Calculated properties

Q: What does r2SCAN+rVV10 give for Hf2Se3S (No. 164)?
A: The F_vib including zero-point energy at 50 K is 29 meV atom⁻¹, the F_vib including zero-point energy at 100 K is 24 meV atom⁻¹, the F_vib including zero-point energy at 200 K is 3 meV atom⁻¹, the F_vib including zero-point energy at 298 K is -29 meV atom⁻¹, the F_vib including zero-point energy at 600 K is -170 meV atom⁻¹ and the F_vib including zero-point energy at 1000 K is -417 meV atom⁻¹.

Task: estimate the DFT (r2SCAN) result for monoclinic Gd2Mo3O12.
Answer: F_vib including zero-point energy at 50 K 70 meV atom⁻¹, F_vib including zero-point energy at 100 K 68 meV atom⁻¹, F_vib including zero-point energy at 200 K 57 meV atom⁻¹, F_vib including zero-point energy at 298 K 39 meV atom⁻¹, F_vib including zero-point energy at 600 K -52 meV atom⁻¹ and F_vib including zero-point energy at 1000 K -227 meV atom⁻¹

Q: What does r2SCAN+U give for BiNiIrO6 (P42nm)?
A: The F_vib including zero-point energy at 50 K is 67 meV atom⁻¹, the F_vib including zero-point energy at 100 K is 65 meV atom⁻¹, the F_vib including zero-point energy at 200 K is 57 meV atom⁻¹, the F_vib including zero-point energy at 298 K is 40 meV atom⁻¹, the F_vib including zero-point energy at 600 K is -45 meV atom⁻¹ and the F_vib including zero-point energy at 1000 K is -214 meV atom⁻¹.

Task: estimate the DFT (r2SCAN) result for TlCr3S5 (No. 12).
Answer: F_vib including zero-point energy at 50 K 41 meV atom⁻¹, F_vib including zero-point energy at 100 K 38 meV atom⁻¹, F_vib including zero-point energy at 200 K 22 meV atom⁻¹, F_vib including zero-point energy at 298 K -3 meV atom⁻¹, F_vib including zero-point energy at 600 K -121 meV atom⁻¹ and F_vib including zero-point energy at 1000 K -336 meV atom⁻¹

Q: What does DFT (r2SCAN) give for LuMoO4Cl (No. 2)?
A: The F_vib including zero-point energy at 50 K is 62 meV atom⁻¹, the F_vib including zero-point energy at 100 K is 59 meV atom⁻¹, the F_vib including zero-point energy at 200 K is 46 meV atom⁻¹, the F_vib including zero-point energy at 298 K is 25 meV atom⁻¹, the F_vib including zero-point energy at 600 K is -78 meV atom⁻¹ and the F_vib including zero-point energy at 1000 K is -269 meV atom⁻¹.

Task: estimate the DFT (r2SCAN) result for Nd2MgRuO6 (No. 14).
Answer: F_vib including zero-point energy at 50 K 61 meV atom⁻¹, F_vib including zero-point energy at 100 K 60 meV atom⁻¹, F_vib including zero-point energy at 200 K 50 meV atom⁻¹, F_vib including zero-point energy at 298 K 33 meV atom⁻¹, F_vib including zero-point energy at 600 K -57 meV atom⁻¹ and F_vib including zero-point energy at 1000 K -232 meV atom⁻¹

Q: What does r2SCAN+rVV10 give for HgTe (No. 154)?
A: The F_vib including zero-point energy at 50 K is 11 meV atom⁻¹, the F_vib including zero-point energy at 100 K is 0.0 meV atom⁻¹, the F_vib including zero-point energy at 200 K is -39 meV atom⁻¹, the F_vib including zero-point energy at 298 K is -90 meV atom⁻¹, the F_vib including zero-point energy at 600 K is -291 meV atom⁻¹ and the F_vib including zero-point energy at 1000 K is -618 meV atom⁻¹.

Task: estimate the r2SCAN+U result for SrMn(BO3)2 (No. 148).
Answer: F_vib including zero-point energy at 50 K 99 meV atom⁻¹, F_vib including zero-point energy at 100 K 98 meV atom⁻¹, F_vib including zero-point energy at 200 K 91 meV atom⁻¹, F_vib including zero-point energy at 298 K 79 meV atom⁻¹, F_vib including zero-point energy at 600 K 11 meV atom⁻¹ and F_vib including zero-point energy at 1000 K -130 meV atom⁻¹

Q: What does r2SCAN+rVV10 give for TlDyTe2 (No. 166)?
A: The F_vib including zero-point energy at 50 K is 13 meV atom⁻¹, the F_vib including zero-point energy at 100 K is 3 meV atom⁻¹, the F_vib including zero-point energy at 200 K is -32 meV atom⁻¹, the F_vib including zero-point energy at 298 K is -79 meV atom⁻¹, the F_vib including zero-point energy at 600 K is -269 meV atom⁻¹ and the F_vib including zero-point energy at 1000 K is -580 meV atom⁻¹.

Task: estimate the DFT (r2SCAN) result for MnPt2 (No. 141).
Answer: F_vib including zero-point energy at 50 K 26 meV atom⁻¹, F_vib including zero-point energy at 100 K 22 meV atom⁻¹, F_vib including zero-point energy at 200 K 0.0 meV atom⁻¹, F_vib including zero-point energy at 298 K -32 meV atom⁻¹, F_vib including zero-point energy at 600 K -176 meV atom⁻¹ and F_vib including zero-point energy at 1000 K -426 meV atom⁻¹

Q: What does DFT (r2SCAN) give for ZrNb(PO4)3 (R3c)?
A: The F_vib including zero-point energy at 50 K is 93 meV atom⁻¹, the F_vib including zero-point energy at 100 K is 91 meV atom⁻¹, the F_vib including zero-point energy at 200 K is 83 meV atom⁻¹, the F_vib including zero-point energy at 298 K is 69 meV atom⁻¹, the F_vib including zero-point energy at 600 K is -5 meV atom⁻¹ and the F_vib including zero-point energy at 1000 K is -154 meV atom⁻¹.

Task: estimate the r2SCAN+U result for Ba2CoF6 (No. 2).
Answer: F_vib including zero-point energy at 50 K 38 meV atom⁻¹, F_vib including zero-point energy at 100 K 35 meV atom⁻¹, F_vib including zero-point energy at 200 K 19 meV atom⁻¹, F_vib including zero-point energy at 298 K -8 meV atom⁻¹, F_vib including zero-point energy at 600 K -130 meV atom⁻¹ and F_vib including zero-point energy at 1000 K -351 meV atom⁻¹

Q: What does r2SCAN+rVV10 give for Cs2PtCl4 (No. 123)?
A: The F_vib including zero-point energy at 50 K is 23 meV atom⁻¹, the F_vib including zero-point energy at 100 K is 16 meV atom⁻¹, the F_vib including zero-point energy at 200 K is -13 meV atom⁻¹, the F_vib including zero-point energy at 298 K is -52 meV atom⁻¹, the F_vib including zero-point energy at 600 K is -216 meV atom⁻¹ and the F_vib including zero-point energy at 1000 K is -494 meV atom⁻¹.

Task: estimate the DFT (r2SCAN) result for Ba7Ge(BO3)6 (No. 148).
Answer: F_vib including zero-point energy at 50 K 84 meV atom⁻¹, F_vib including zero-point energy at 100 K 81 meV atom⁻¹, F_vib including zero-point energy at 200 K 70 meV atom⁻¹, F_vib including zero-point energy at 298 K 51 meV atom⁻¹, F_vib including zero-point energy at 600 K -38 meV atom⁻¹ and F_vib including zero-point energy at 1000 K -209 meV atom⁻¹

Q: What does r2SCAN+U give for MgWF6 (R-3)?
A: The F_vib including zero-point energy at 50 K is 52 meV atom⁻¹, the F_vib including zero-point energy at 100 K is 50 meV atom⁻¹, the F_vib including zero-point energy at 200 K is 37 meV atom⁻¹, the F_vib including zero-point energy at 298 K is 16 meV atom⁻¹, the F_vib including zero-point energy at 600 K is -89 meV atom⁻¹ and the F_vib including zero-point energy at 1000 K is -284 meV atom⁻¹.

Task: estimate the DFT (r2SCAN) result for Ti4Ge3Si (No. 11).
Answer: F_vib including zero-point energy at 50 K 43 meV atom⁻¹, F_vib including zero-point energy at 100 K 41 meV atom⁻¹, F_vib including zero-point energy at 200 K 29 meV atom⁻¹, F_vib including zero-point energy at 298 K 7 meV atom⁻¹, F_vib including zero-point energy at 600 K -101 meV atom⁻¹ and F_vib including zero-point energy at 1000 K -302 meV atom⁻¹

Task: estimate the DFT (r2SCAN) result for HfRuIrGa (No. 216).
Answer: F_vib including zero-point energy at 50 K 30 meV atom⁻¹, F_vib including zero-point energy at 100 K 26 meV atom⁻¹, F_vib including zero-point energy at 200 K 8 meV atom⁻¹, F_vib including zero-point energy at 298 K -21 meV atom⁻¹, F_vib including zero-point energy at 600 K -154 meV atom⁻¹ and F_vib including zero-point energy at 1000 K -389 meV atom⁻¹

Q: What does DFT (r2SCAN) give for LiLa2VO6 (No. 2)?
A: The F_vib including zero-point energy at 50 K is 65 meV atom⁻¹, the F_vib including zero-point energy at 100 K is 64 meV atom⁻¹, the F_vib including zero-point energy at 200 K is 54 meV atom⁻¹, the F_vib including zero-point energy at 298 K is 36 meV atom⁻¹, the F_vib including zero-point energy at 600 K is -54 meV atom⁻¹ and the F_vib including zero-point energy at 1000 K is -228 meV atom⁻¹.

Q: What does DFT (r2SCAN) give for Cr2(CN2)3 (R-3c)?
A: The F_vib including zero-point energy at 50 K is 117 meV atom⁻¹, the F_vib including zero-point energy at 100 K is 116 meV atom⁻¹, the F_vib including zero-point energy at 200 K is 111 meV atom⁻¹, the F_vib including zero-point energy at 298 K is 101 meV atom⁻¹, the F_vib including zero-point energy at 600 K is 38 meV atom⁻¹ and the F_vib including zero-point energy at 1000 K is -93 meV atom⁻¹.

Task: estimate the r2SCAN+U result for CaMn2SnO6 (No. 146).
Answer: F_vib including zero-point energy at 50 K 65 meV atom⁻¹, F_vib including zero-point energy at 100 K 64 meV atom⁻¹, F_vib including zero-point energy at 200 K 56 meV atom⁻¹, F_vib including zero-point energy at 298 K 41 meV atom⁻¹, F_vib including zero-point energy at 600 K -42 meV atom⁻¹ and F_vib including zero-point energy at 1000 K -207 meV atom⁻¹

Task: estimate the DFT (r2SCAN) result for FeRh2Se4 (C2/m).
Answer: F_vib including zero-point energy at 50 K 29 meV atom⁻¹, F_vib including zero-point energy at 100 K 26 meV atom⁻¹, F_vib including zero-point energy at 200 K 7 meV atom⁻¹, F_vib including zero-point energy at 298 K -23 meV atom⁻¹, F_vib including zero-point energy at 600 K -159 meV atom⁻¹ and F_vib including zero-point energy at 1000 K -398 meV atom⁻¹

Task: estimate the DFT (r2SCAN) result for LiBeP (No. 129).
Answer: F_vib including zero-point energy at 50 K 62 meV atom⁻¹, F_vib including zero-point energy at 100 K 61 meV atom⁻¹, F_vib including zero-point energy at 200 K 54 meV atom⁻¹, F_vib including zero-point energy at 298 K 40 meV atom⁻¹, F_vib including zero-point energy at 600 K -43 meV atom⁻¹ and F_vib including zero-point energy at 1000 K -208 meV atom⁻¹

Task: estimate the DFT (r2SCAN) result for Pr(OH)3 (No. 176).
Answer: F_vib including zero-point energy at 50 K 159 meV atom⁻¹, F_vib including zero-point energy at 100 K 158 meV atom⁻¹, F_vib including zero-point energy at 200 K 150 meV atom⁻¹, F_vib including zero-point energy at 298 K 137 meV atom⁻¹, F_vib including zero-point energy at 600 K 64 meV atom⁻¹ and F_vib including zero-point energy at 1000 K -79 meV atom⁻¹

Task: estimate the DFT (r2SCAN) result for omega-Ti.
Answer: F_vib including zero-point energy at 50 K 36 meV atom⁻¹, F_vib including zero-point energy at 100 K 33 meV atom⁻¹, F_vib including zero-point energy at 200 K 19 meV atom⁻¹, F_vib including zero-point energy at 298 K -6 meV atom⁻¹, F_vib including zero-point energy at 600 K -125 meV atom⁻¹ and F_vib including zero-point energy at 1000 K -343 meV atom⁻¹

Task: estimate the r2SCAN+rVV10 result for BaYAgSe3 (No. 63).
Answer: F_vib including zero-point energy at 50 K 21 meV atom⁻¹, F_vib including zero-point energy at 100 K 15 meV atom⁻¹, F_vib including zero-point energy at 200 K -12 meV atom⁻¹, F_vib including zero-point energy at 298 K -50 meV atom⁻¹, F_vib including zero-point energy at 600 K -211 meV atom⁻¹ and F_vib including zero-point energy at 1000 K -484 meV atom⁻¹

Q: What does DFT (r2SCAN) give for Mg2SnF6 (P-31m)?
A: The F_vib including zero-point energy at 50 K is 49 meV atom⁻¹, the F_vib including zero-point energy at 100 K is 46 meV atom⁻¹, the F_vib including zero-point energy at 200 K is 33 meV atom⁻¹, the F_vib including zero-point energy at 298 K is 11 meV atom⁻¹, the F_vib including zero-point energy at 600 K is -96 meV atom⁻¹ and the F_vib including zero-point energy at 1000 K is -295 meV atom⁻¹.

Q: What does DFT (r2SCAN) give for Nb2FePtSn2 (No. 122)?
A: The F_vib including zero-point energy at 50 K is 33 meV atom⁻¹, the F_vib including zero-point energy at 100 K is 30 meV atom⁻¹, the F_vib including zero-point energy at 200 K is 13 meV atom⁻¹, the F_vib including zero-point energy at 298 K is -15 meV atom⁻¹, the F_vib including zero-point energy at 600 K is -143 meV atom⁻¹ and the F_vib including zero-point energy at 1000 K is -372 meV atom⁻¹.

Task: estimate the DFT (r2SCAN) result for L12 Cu3Al.
Answer: F_vib including zero-point energy at 50 K 35 meV atom⁻¹, F_vib including zero-point energy at 100 K 32 meV atom⁻¹, F_vib including zero-point energy at 200 K 16 meV atom⁻¹, F_vib including zero-point energy at 298 K -10 meV atom⁻¹, F_vib including zero-point energy at 600 K -133 meV atom⁻¹ and F_vib including zero-point energy at 1000 K -356 meV atom⁻¹

Q: What does r2SCAN+rVV10 give for SrLa2Se4 (No. 122)?
A: The F_vib including zero-point energy at 50 K is 22 meV atom⁻¹, the F_vib including zero-point energy at 100 K is 16 meV atom⁻¹, the F_vib including zero-point energy at 200 K is -8 meV atom⁻¹, the F_vib including zero-point energy at 298 K is -44 meV atom⁻¹, the F_vib including zero-point energy at 600 K is -200 meV atom⁻¹ and the F_vib including zero-point energy at 1000 K is -465 meV atom⁻¹.

Task: estimate the r2SCAN+rVV10 result for CdC2H3PO3·H2O (No. 31).
Answer: F_vib including zero-point energy at 50 K 175 meV atom⁻¹, F_vib including zero-point energy at 100 K 173 meV atom⁻¹, F_vib including zero-point energy at 200 K 165 meV atom⁻¹, F_vib including zero-point energy at 298 K 152 meV atom⁻¹, F_vib including zero-point energy at 600 K 89 meV atom⁻¹ and F_vib including zero-point energy at 1000 K -38 meV atom⁻¹

Q: What does r2SCAN+rVV10 give for CsTbCdSe3 (No. 63)?
A: The F_vib including zero-point energy at 50 K is 19 meV atom⁻¹, the F_vib including zero-point energy at 100 K is 12 meV atom⁻¹, the F_vib including zero-point energy at 200 K is -17 meV atom⁻¹, the F_vib including zero-point energy at 298 K is -58 meV atom⁻¹, the F_vib including zero-point energy at 600 K is -227 meV atom⁻¹ and the F_vib including zero-point energy at 1000 K is -511 meV atom⁻¹.

Task: estimate the r2SCAN+U result for VAs2O7 (No. 4).
Answer: F_vib including zero-point energy at 50 K 78 meV atom⁻¹, F_vib including zero-point energy at 100 K 77 meV atom⁻¹, F_vib including zero-point energy at 200 K 68 meV atom⁻¹, F_vib including zero-point energy at 298 K 53 meV atom⁻¹, F_vib including zero-point energy at 600 K -27 meV atom⁻¹ and F_vib including zero-point energy at 1000 K -187 meV atom⁻¹